DFT results

r2SCAN meta-GGA gives LaIr (P6₃/mmc) a heat of formation of -0.80 eV/atom.
DFT (PBEsol) predicts that the Cu_{Pd} defect (next to 3 Co and 9 Pd) in Co₂PdNi (P3m1) (12.5% Cu) (remark: doubtful: the average over energy may be far from the value at the Fermi level itself, and can even change the other way) has a density of states within about 0.4 eV of the Fermi energy of 1.087 states/eV per atom.